First-principles data

Within PBEsol on HSE06 geometries, a Mn_{B} center in zinc-blende boron nitride (charge +1, spin 1/2, about D2d symmetry, nucleus: B with 4 N at 1.54 to 1.57 Å, 2.62 Å from the atom with the most spin, mean of 8 alike) (remark: not a gapped ground state in this method) is found to have an a_iso(¹¹B) of 4.96 MHz, an axial part b of the boron-11 hyperfine tensor (where A∥ = a + 2b) of 1.56 MHz, an e²qQ/h for ¹¹B of -0.35 MHz and a Voronoi atomic spin population ρ of 0.004 electrons.